With binary-encounter-Bethe (BEB) theory on Hartree-Fock orbitals with an ωB97M-V threshold, we obtain for gaseous GeO(OH) (name: hydroxooxogermanium) (remark: not checked against measurements; its ionization threshold is unsure) a peak electron-impact total ionization cross section (TICS) of 5.79 Å² and an electron ionization (EI) cross-section peak energy of 84 eV.